Computed values

| Formula | Space group | Case | Functional | Remark | Result |
|---|---|---|---|---|---|
| vanadium(IV) chloride | P2$_{1}$/c | - | RPBE//rev-vdW-DF2 | not checked against measurements; open d shells are described poorly without a U | harmonic enthalpy of formation at 298 K (from solid V and Cl2 gas at 1 bar) -1.128 eV/atom |
| bare Mo(110) | - | reaction [C5H4N]* + Ru(EtCp)2 → EtCp* + [C5H4N]Ru(EtCp)* (Ru(EtCp)2 = bis(ethylcyclopentadienyl)ruthenium) at a full inhibitor layer of pyridine (bound by pyridine → C5H4N* + ½ H2; 4.6 per nm²), 1.54 nm² cell, gas at 10 Pa | transition-state theory on rev-vdW-DF2//r²SCAN+rVV10 | not checked against measurements; from a constrained structure, not a true saddle; with estimated vibrations | log10 of the rate constant of the reaction from the adsorbed state in s⁻¹ (250 °C) -43.8 |
| Ir(111) with a terrace F coverage of 8.8 nm⁻² | - | etch step *IrF4 + *F → IrF5(g) (the Ir is an adatom, and takes F from the terrace), 1.02 nm² supercell | r²SCAN+rVV10 | its electronic state is in doubt | zero-point correction to the activation barrier (from the start of the path) -0.02 eV |
| InGaZnO$_{4}$ quenched into the amorphous state at 3 K ps⁻¹ | - | O atom (neighbours Ga at 1.86 Å (which has 3 O), Zn at 1.95 Å (4 O), Zn at 2.09 Å (5 O), In at 2.27 Å (6 O); 3.51 Å from the defect) at an O vacancy holding one H (charge 0; as H on metal; the missing O was bonded to 1 In, 1 Ga and 1 Zn; nearest metals Ga at 2.0 Å, In at 2.0 Å, Zn at 2.1 Å, Zn at 2.8 Å and Ga at 3.0 Å) | HSE06 on r²SCAN geometries | not checked against measurements; a learned potential made the glass; it may ionize in a larger cell; this form is never the stable one in HSE06 | isotropic ¹⁷O hyperfine coupling -43.3 MHz; principal ¹⁷O hyperfine value (smallest in size) -35.8 MHz; principal ¹⁷O hyperfine value (middle in size) -36.1 MHz; principal ¹⁷O hyperfine value (largest in size) -58.0 MHz |